Relaxed structures from a DFT study of Mo((CH3)3CN)2(N(CH3)2)2 adsorbed on Mo(110) precovered with 4.6 CN per nm²

They can include metastable forms and reference structures, such as a clean host or a free molecule. Learned potentials proposed many of the starting structures, and made any amorphous part.

A slab (C20H30Mo101N12), relaxed in rev-vdW-DF2 with the first 50 atoms held:
163
Lattice="13.6343 0 0 -4.5448 12.8545 0 0 0 30" pbc="T T F"
Mo 0 0 6
Mo 2.727 0 6
Mo 5.454 0 6
Mo 8.181 0 6
Mo 10.907 0 6
Mo -0.909 2.571 6
Mo 1.818 2.571 6
Mo 4.545 2.571 6
Mo 7.272 2.571 6
Mo 9.998 2.571 6
Mo -1.818 5.142 6
Mo 0.909 5.142 6
Mo 3.636 5.142 6
Mo 6.363 5.142 6
Mo 9.089 5.142 6
Mo -2.727 7.713 6
Mo 0 7.713 6
Mo 2.727 7.713 6
Mo 5.454 7.713 6
Mo 8.181 7.713 6
Mo -3.636 10.284 6
Mo -0.909 10.284 6
Mo 1.818 10.284 6
Mo 4.545 10.284 6
Mo 7.272 10.284 6
Mo 0.909 1.286 8.226
Mo 3.636 1.286 8.226
Mo 6.363 1.286 8.226
Mo 9.089 1.286 8.226
Mo 11.816 1.286 8.226
Mo 0 3.856 8.226
Mo 2.727 3.856 8.226
Mo 5.454 3.856 8.226
Mo 8.181 3.856 8.226
Mo 10.907 3.856 8.226
Mo -0.909 6.427 8.226
Mo 1.818 6.427 8.226
Mo 4.545 6.427 8.226
Mo 7.272 6.427 8.226
Mo 9.999 6.427 8.226
Mo -1.818 8.998 8.226
Mo 0.909 8.998 8.226
Mo 3.636 8.998 8.226
Mo 6.363 8.998 8.226
Mo 9.089 8.998 8.226
Mo -2.727 11.569 8.226
Mo 0 11.569 8.226
Mo 2.727 11.569 8.226
Mo 5.454 11.569 8.226
Mo 8.181 11.569 8.226
Mo 2.76 0.019 10.397
Mo 4.603 2.538 10.372
Mo 9.996 2.585 10.365
Mo 6.334 5.122 10.43
Mo 11.808 5.138 10.411
Mo 0.002 7.722 10.408
Mo 8.152 7.733 10.374
Mo 1.837 10.265 10.38
Mo 9.972 10.3 10.371
Mo 8.193 0 10.47
Mo 10.887 0.027 10.493
Mo -0.884 2.589 10.484
Mo 1.822 2.57 10.455
Mo 7.321 2.555 10.497
Mo 0.891 5.13 10.506
Mo 3.642 5.134 10.488
Mo 9.069 5.175 10.499
Mo 2.737 7.682 10.477
Mo 5.442 7.725 10.496
Mo 10.89 7.721 10.55
Mo -0.933 10.273 10.48
Mo 4.511 10.294 10.481
Mo 7.22 10.326 10.545
Mo 0.952 12.815 10.48
Mo 9.077 12.847 10.503
Mo 10.962 3.947 12.515
Mo 7.211 6.517 12.527
Mo 0.879 8.946 12.473
Mo -2.748 11.467 12.528
Mo 3.768 1.314 12.553
Mo 11.735 1.468 12.57
Mo 2.859 3.738 12.552
Mo 5.517 3.731 12.593
Mo 8.232 3.856 12.598
Mo -0.942 6.371 12.602
Mo 3.656 8.978 12.629
Mo 9.036 9.097 12.565
Mo 0.072 11.529 12.578
Mo 1.015 1.245 12.663
Mo 1.716 6.393 12.659
Mo 6.267 9.063 12.684
Mo 2.7 11.48 12.717
Mo 9.152 1.353 12.776
Mo 9.957 6.443 12.769
Mo -1.85 8.994 12.77
Mo 4.391 6.316 12.859
Mo 8.167 11.797 12.893
Mo 6.475 1.204 13.058
Mo 5.409 11.601 13.083
Mo 0.144 3.784 13.36
C 2.335 0.332 13.882
N 6.959 4.795 13.945
C 5.875 5.486 13.926
N -1.208 12.396 13.933
C 8.633 7.413 13.98
C -0.51 8.101 13.997
N 7.588 8.154 14.016
C 9.436 10.694 14.036
N 13.032 0.682 14.066
C -0.351 1.957 14.15
C -1.371 4.816 14.146
N 2.9 5.364 14.149
N 11.21 5.536 14.137
N 0.54 7.403 14.128
N -3.172 9.931 14.112
C 1.785 4.708 14.172
H 4.028 9.538 14.706
H 2.326 8.827 14.811
Mo 3.625 12.796 14.846
N 2.448 10.955 14.875
N 6.431 1.139 15.012
N 9.364 1.733 14.99
H 7.792 3.122 15.12
C 3.007 9.636 15.149
N 5.311 11.637 15.055
H 9.434 3.85 15.169
H 0.531 10.115 15.305
H 0.623 11.898 15.335
H 11.202 0.757 15.352
H 5.028 3.499 15.43
H 11.266 2.542 15.481
C 8.806 2.993 15.482
H 3.675 1.541 15.611
C 1.159 10.983 15.579
C 10.658 1.641 15.672
H 6.907 9.35 15.783
H 7.917 11.663 15.874
H 5.198 9.027 16.112
H 3.15 9.45 16.231
C 5.756 1.624 16.264
C 5.605 3.158 16.305
H 6.547 3.711 16.344
H 4.186 0.043 16.433
C 4.302 1.13 16.413
C 6.059 9.627 16.417
C 5.844 11.151 16.375
H 8.794 3.01 16.59
H 1.319 10.934 16.675
C 7.236 11.728 16.732
H 10.495 1.592 16.767
H 7.203 12.76 17.09
H 5.023 3.43 17.198
H 3.861 11.099 17.332
H 3.908 1.52 17.364
H 7.605 1.511 17.436
H 6.588 0.042 17.523
C 6.57 1.141 17.474
H 6.307 9.342 17.451
H 7.662 11.115 17.54
C 4.844 11.578 17.463
H 4.71 12.673 17.465
H 6.123 1.506 18.411
H 5.216 11.3 18.462

A slab (C8Mo100N8), relaxed in rev-vdW-DF2 with the first 50 atoms held:
116
Lattice="13.6343 0 0 -4.5448 12.8545 0 0 0 30" pbc="T T F"
Mo 0 0 6
Mo 2.727 0 6
Mo 5.454 0 6
Mo 8.181 0 6
Mo 10.907 0 6
Mo -0.909 2.571 6
Mo 1.818 2.571 6
Mo 4.545 2.571 6
Mo 7.272 2.571 6
Mo 9.998 2.571 6
Mo -1.818 5.142 6
Mo 0.909 5.142 6
Mo 3.636 5.142 6
Mo 6.363 5.142 6
Mo 9.089 5.142 6
Mo -2.727 7.713 6
Mo 0 7.713 6
Mo 2.727 7.713 6
Mo 5.454 7.713 6
Mo 8.181 7.713 6
Mo -3.636 10.284 6
Mo -0.909 10.284 6
Mo 1.818 10.284 6
Mo 4.545 10.284 6
Mo 7.272 10.284 6
Mo 0.909 1.286 8.226
Mo 3.636 1.286 8.226
Mo 6.363 1.286 8.226
Mo 9.089 1.286 8.226
Mo 11.816 1.286 8.226
Mo 0 3.856 8.226
Mo 2.727 3.856 8.226
Mo 5.454 3.856 8.226
Mo 8.181 3.856 8.226
Mo 10.907 3.856 8.226
Mo -0.909 6.427 8.226
Mo 1.818 6.427 8.226
Mo 4.545 6.427 8.226
Mo 7.272 6.427 8.226
Mo 9.999 6.427 8.226
Mo -1.818 8.998 8.226
Mo 0.909 8.998 8.226
Mo 3.636 8.998 8.226
Mo 6.363 8.998 8.226
Mo 9.089 8.998 8.226
Mo -2.727 11.569 8.226
Mo 0 11.569 8.226
Mo 2.727 11.569 8.226
Mo 5.454 11.569 8.226
Mo 8.181 11.569 8.226
Mo 4.558 2.563 10.347
Mo 2.749 0.021 10.405
Mo 9.981 2.572 10.373
Mo 6.334 5.129 10.435
Mo 11.8 5.134 10.428
Mo 0.007 7.735 10.419
Mo 8.16 7.72 10.395
Mo 1.842 10.287 10.392
Mo 9.988 10.298 10.387
Mo 3.65 12.85 10.424
Mo -0.906 2.587 10.496
Mo 1.801 2.574 10.475
Mo 7.285 2.565 10.466
Mo 0.881 5.134 10.517
Mo 3.628 5.146 10.5
Mo 9.066 5.159 10.515
Mo 2.737 7.697 10.491
Mo 5.46 7.71 10.515
Mo -0.91 10.283 10.508
Mo 4.547 10.276 10.461
Mo 7.266 10.284 10.511
Mo 0.931 12.841 10.468
Mo 9.088 12.842 10.523
Mo 6.371 12.85 10.466
Mo 10.893 7.722 10.555
Mo 3.742 1.31 12.54
Mo 6.458 1.228 12.571
Mo 9.106 1.287 12.595
Mo 11.676 1.452 12.576
Mo 2.849 3.739 12.569
Mo 5.507 3.743 12.562
Mo 8.233 3.805 12.639
Mo 10.92 3.931 12.6
Mo -0.955 6.368 12.605
Mo 7.207 6.474 12.57
Mo 0.936 8.991 12.588
Mo 3.611 9.007 12.601
Mo 9.031 9.106 12.578
Mo -2.739 11.495 12.555
Mo 0.118 11.531 12.633
Mo 2.76 11.532 12.591
Mo 5.401 11.626 12.6
Mo 0.978 1.234 12.719
Mo 1.713 6.4 12.678
Mo 6.266 9.079 12.706
Mo 9.948 6.455 12.792
Mo -1.846 9 12.784
Mo 4.404 6.302 12.912
Mo 8.132 11.792 12.937
Mo 0.132 3.79 13.368
C 2.35 0.344 13.937
N 6.95 4.682 14.005
C 5.894 5.418 13.982
C 8.613 7.427 14
C -0.518 8.099 14.018
N 7.571 8.166 14.045
N -1.156 12.45 13.967
N 12.94 0.701 14.119
N 0.532 7.399 14.123
N -3.169 9.944 14.115
C 9.433 10.699 14.055
C -0.442 1.97 14.184
C 1.774 4.712 14.183
C -1.371 4.838 14.169
N 2.889 5.369 14.151
N 11.205 5.549 14.15
